Computed values

* Ca2SrGe4 in #71: r2SCAN reflectance dip wavelength 720 nm, reflectance at the dip 23 %
* RuMgLa in #64: r2SCAN reflectance dip wavelength 720 nm, reflectance at the dip 44 %
* AlFeRh2 in #123: r2SCAN reflectance dip wavelength 600 nm, reflectance at the dip 49 %
* Ga6Ru in #63: r2SCAN reflectance dip wavelength 470 nm, reflectance at the dip 60 %
* Al2Rh2La in #139: r2SCAN reflectance dip wavelength 660 nm, reflectance at the dip 52 %
* Zn6Au5Pt in #71: r2SCAN reflectance dip wavelength 470 nm, reflectance at the dip 55 %
* Ru3V in #25: r2SCAN reflectance dip wavelength 690 nm, reflectance at the dip 66 %
* ScB2C2 in #55: r2SCAN reflectance dip wavelength 510 nm, reflectance at the dip 23 %
* Cu3NiTi2 in #70: r2SCAN reflectance dip wavelength 620 nm, reflectance at the dip 52 %
* BaPd2H4 in I41/a: r2SCAN reflectance dip wavelength 500 nm, reflectance at the dip 25 %
* La6GeP2Te3 in #12: r2SCAN+rVV10 reflectance dip wavelength 670 nm, reflectance at the dip 23 %
* Y3Cu4Ge4 in Immm: r2SCAN reflectance dip wavelength 540 nm, reflectance at the dip 44 %
* AlGaNi2Fe2Ti2 in #115: r2SCAN reflectance dip wavelength 460 nm, reflectance at the dip 48 %
* NbTa2Ti in #225: r2SCAN reflectance dip wavelength 530 nm, reflectance at the dip 42 %
* ZnIrLa2 in #38: r2SCAN reflectance dip wavelength 470 nm, reflectance at the dip 47 %
* Y2MgSnN in P4/mmm: r2SCAN reflectance dip wavelength 410 nm, reflectance at the dip 38 %